Simulation summary

fluorinated monoclinic HfO2(-111), with 18.3 F per nm², one impact of a neutral 50 eV Ne atom, incident along the normal, aimed at a point 0.1 Å from the highest Hf atom, on a line that passes 0.54 Å from F 1.8 Å above the top and 0.10 Å from Hf at the top, slab at 0 K, depths below the host's highest atom, negative above it by r2SCAN molecular dynamics (remark: one trajectory, not a mean) -> projectile's kinetic energy 26 fs into the simulation 12.53 eV, projectile's kinetic energy 46.9 fs into the simulation 10.10 eV, projectile's kinetic energy 66.9 fs into the simulation 10.00 eV, projectile's kinetic energy 80.2 fs into the simulation 10.01 eV, projectile's kinetic energy 100 fs into the simulation 10.15 eV
HfSiO4 [I41/amd], Be migration by the interstitial mechanism, path: the lowest for long-range travel along one line, charge +2 by hybrid DFT (HSE06) (remark: not checked against measurements) -> diffusion barrier 0.36 eV, migration volume (positive if pressure raises the barrier) 0.6 Å^3, strain derivative of the migration barrier for biaxial strain in the (001) plane (tensile positive) -30 meV/%, min. dE_m/dε over orientations (uniaxial stress ∥ [100], tensile ε > 0) -19 meV/%, max. dE_m/dε over orientations (uniaxial stress ∥ [100], tensile ε > 0) -10 meV/%
am-InGaZnO4, In atom (bonded to 5 O; 3.68 Å from the defect) at an O vacancy with one H 3.5 Å away (charge -1; as H on metal; the missing O was bonded to 3 In and 1 Ga; the metals nearest to the vacant site are In at 1.6 Å, In at 1.8 Å, In at 2.2 Å, Zn at 3.5 Å and Ga at 3.6 Å) by LAK on r2SCAN geometries (remark: such values missed their lab check, which had only other elements; a learned potential made the glass; metals trap two of the electrons, and in HSE06 such forms are almost never as stable as charge +1) -> quadrupole coupling constant C_Q of ¹¹⁵In -120 MHz
Si(100)-(2×1) with one NH2 and one H coadsorbed on each dimer in a non-alternating arrangement along the row, Cl atom (bonded to Si; Cl-Si 2.11 Å; one of 3 alike) of intact adsorbed SiCl4, θ = 0.85 nm⁻² by r2SCAN+rVV10 -> Δz above the uppermost heavy atom of the adsorbate-free surface 0.1 Å
RhSi [Pnma], Co migration by the vacancy mechanism, on Rh's site, paired with a vacancy of Rh, axes b < a < c by optB86b-vdW on r2SCAN geometries (remark: not checked against measurements) -> impurity–vacancy binding energy (positive if attractive) 0.05 eV
α-Al2O3 [R-3c], C on Al's site next to Cl on O's site, charge +1, spin 1/2, about C1 symmetry, nucleus: O with 1 C at 1.40 Å and 3 Al at 1.95 to 2.18 Å, 1.4 Å from the atom with the most spin by r2SCAN on HSE06 geometries -> ¹⁷O quadrupole coupling constant -9.21 MHz, Voronoi spin population of the atom 0.046 electrons
the aqueous oxidation of the Ge-Si bond of Ge(OH)3-SiH3 (a cluster model of SiGe) by H2O2 with HF, 3 further explicit waters, etchant at 1 mol/L, its parts already together, multistep oxidation by r2SCAN-D4/SMD//B3LYP-D4 (remark: this method missed its lab check) -> ΔG_PC relative to isolated reactants (T = 25 °C) -429.2 kJ/mol
amorphous Ga-Zn oxide (Ga:Zn = 2:1), O atom (bonded to 3 Ga at 1.89 to 1.91 Å), defect-free, quenched sample 4 by DFT (r2SCAN) (remark: such values missed their lab check; a learned potential made the glass) -> ¹⁷O QCC (C_Q) 4.88 MHz, quadrupole asymmetry parameter η 0.80
clean GaSb(110), etch step (*Sb)2GaF → the surface without it + GaF(g) (GaF leaving; once the site has reacted with 1 HF), A = 1.58 nm² per surface cell by r2SCAN+rVV10 -> ZPE correction to the reaction energy with products fully separated -0.04 eV
Si3H8* on Co/Si-terminated CoSi(100) bearing 0.6 pre-adsorbed 1,4-diisopropyl-1,4-diazabutadiene (iPr-dad) molecules per nm², 1.56 nm² cell, iPr-dad: 1,4-diisopropyl-1,4-diazabutadiene by rev-vdW-DF2 (remark: an adsorbate has partly split; an adsorbed state may be short-lived; it may split as it lands) -> q_ads (Bader) -0.12 e, adsorption-induced work function shift Δφ 0.21 eV, harmonic ν_max of the adsorbate 2114 1/cm
cubic Au [Fm-3m, cubic], substitutional Zn solute on the Au site at a coherent (111) twin boundary, bulk site taken as the zero of energy by PBEsol on rescaled r2SCAN geometries (VASP) (remark: not checked against measurements) -> E_site at d = 0.0 Å from the fault center (hexagonal layer) -0.015 eV, E_seg (cubic stacking, 2.4 Å from the fault midplane) -0.010 eV
reaction AlH2(EtCp)* → AlH(EtCp)* + H* on Al/Ru-terminated RuAl(110) by RPBE//rev-vdW-DF2 (remark: the top lies below the separated reactants or products) -> transition-state energy referenced to the vapor-phase reactant -2.39 eV
α-quartz SiO2(0001) with 9.7 geminal silanols per nm², etch step (*O)Si(OH)3 + H2O(g) + H2O(g) → *OH + H2O(g) + Si(OH)4(g) (H2O breaking the last Si-O back bond, with a second H2O as the proton's relay; once the site has reacted with 1 H2O), 1.44 nm² cell by transition-state theory on HSE06-D3(BJ)//r2SCAN+rVV10 with a ωB97M-V cluster correction (remark: r2SCAN+rVV10 missed its lab check on barriers; a higher saddle may lie on the way) -> common logarithm of the rate coefficient in s⁻¹ for crossing the barrier from the adsorbed state at 25 °C -29.3, common logarithm of the rate coefficient in s⁻¹ for crossing the barrier from the adsorbed state at 250 °C -12.0, common logarithm of the rate coefficient in s⁻¹ for crossing the barrier from the adsorbed state at 600 °C -2.8
amorphous In-Ga oxide (In:Ga = 1:2), Ga atom (neighbours O at 1.79, 1.83, 1.84 and 1.89 Å; nearest metal Ga at 2.96 Å), defect-free, quenched sample 7 by HSE06 ΔSCF on r2SCAN geometries (remark: not checked against measurements; a learned potential made the glass) -> E_B(Ga 2p) − ⟨E_B(Ga 2p, defect-free film)⟩ -0.38 eV
Bi [R-3m], cleavage on the (11-20) plane, A7 structure, cut between atomic planes 2.27 Å apart by DFT (r2SCAN) -> cleavage stress σ at an opening of 1.05 Å (unrelaxed) 7.18 GPa, cleavage stress σ at an opening of 1.4 Å (unrelaxed) 5.55 GPa, cleavage stress σ at an opening of 1.9 Å (unrelaxed) 3.15 GPa, cleavage stress σ at an opening of 2.6 Å (unrelaxed) 1.17 GPa, cleavage stress σ at an opening of 3.6 Å (unrelaxed) 0.29 GPa
bare Cu(111), band of the antisymmetric Cu-O stretch of O bonded to three Cu (2 modes per cell) at the reacting site after the step RuO4 → RuO3* + O*, 0.9 nm² cell by r2SCAN+rVV10 (remark: the product may have lower forms) -> mean length of the bonds involved in the stretch 1.868 Å, bond-parallel Cartesian force constant k_∥ between the two bonded atoms 9.4 eV/Å²
gas-phase reaction of Ni(CO)3 with PH3 giving the oxidative-addition product NiH(PH2)(CO)3 by ωB97X-D3(BJ) (remark: a species has a lower, rearranged form) -> Hirshfeld charge on Ni in the product -0.04 e
bare Ag(111) surface, ordered monolayer of the alcohol C4H10O (R-OH → RO* + ½ H2, R = butyl), packing density 5.56 molecules/nm², 2 per supercell by rev-vdW-DF2 (remark: not checked against measurements) -> reaction energy per molecule relative to the uncoated surface and gas-phase molecules (negative = favorable) 0.01 eV, monolayer formation energy per unit area from the uncoated surface and the gas (negative if favourable) 0.1 eV/nm², bare-surface work function Φ_0 4.77 eV
w-AlN, B-on-Al substitution complexed with a S-on-N substitution (BAl–SN), lowest-energy configuration for each charge state by DFT (r2SCAN) (remark: not checked against measurements) -> P_min (q = -1, E_F at VBM), lowest principal value of the elastic dipole tensor P_ij (P > 0 for expansion) 2.7 eV, middle eigenvalue of the elastic dipole tensor, charge state -1, E_F at the valence band maximum (positive for lattice expansion) 6.2 eV, elastic dipole tensor, max. principal value (q = -1, E_F at VBM, > 0 for expansion) 20.1 eV
HfO2/SiO2/Si0.75Ge0.25(001) (channel strained to Si), O atom (bonded to 2 Si at 1.60 to 1.62 Å with an angle of 163°; 3.5 Å from the defect's centre; 2.6 Å into the amorphous SiO2 from the Si0.75Ge0.25/SiO2 interface at the channel's lower face) at a Si dangling bond (backed by two Ge and one Si) with P in place of the Si (charge 0; 0.5 Å into the Si0.75Ge0.25 from the Si0.75Ge0.25/SiO2 interface at the channel's lower face) in a stack by HSE06 ΔSCF (remark: atoms' shifts narrowly missed their lab check; one small model of the interface; the alloy is an ordered stand-in) -> O 1s core-level shift relative to the same atom in the defect-free structure -0.14 eV
BN [F-43m], N vacancy at the perfect screw dislocation, Burgers vector 1/2⟨110⟩, line along ⟨110⟩, lowest core structure found, one defect per 10.2 Å of line by DFT (r2SCAN) (remark: this method missed its lab check in Si) -> defect–dislocation interaction energy at defect charge q = +1, with attraction counted as positive 2.06 eV, defect–dislocation interaction energy at defect charge q = 0, with attraction counted as positive 3.29 eV, defect–dislocation interaction energy at defect charge q = -1, with attraction counted as positive 4.53 eV
β-Si3N4(0001) with 6.0 NH2 and 6.0 NH per nm², band of the C-C stretch of CH3 bonded to C (mixed with the N-C stretch of CH2 bonded to C and N; Si-N stretch of NH bonded to Hf and Si; the lower in wavenumber of 2 such; 2 modes per cell) at the reacting site after the step N-H* + Hf(NEtMe)4 → N-Hf(NEtMe)3* + HNEtMe, 1.5 nm² cell by rev-vdW-DF2 (remark: such values missed their lab check in r2SCAN+rVV10; the product may have lower forms) -> harmonic freq. (intensity-weighted avg.) 858 1/cm
wurtzite AlN co-doped with Mg (25% of cation sites) and W (8.33% of cation sites), zero stress, single Al32Mg12W4N48 SQS, lowest-energy unconstrained switching path found, 48 f.u. reversed by DFT-PBEsol (remark: not checked against measurements) -> energy barrier for polarization reversal 76.2 meV per formula unit
OH-terminated m-ZrO2(-111) (4.5 bridging OH nm⁻²), surface Zr atom (bonded to 6 O; 1.8 Å below the adsorbate-free surface's top heavy atom) beside intact adsorbed Ta(NMe2)5, θ = 0.75 nm⁻² by HSE06 ΔSCF on r2SCAN+rVV10 geometries (remark: its lab check passed, but had no case like this; at best metastable, as a reacted form is lower; a bond of the surface opens; less sure, as electrons probably drifted into a level that the hole pulls down; less sure for a transition metal in a compound) -> XPS chemical shift of Zr 3d5/2 from the substrate component 0.05 eV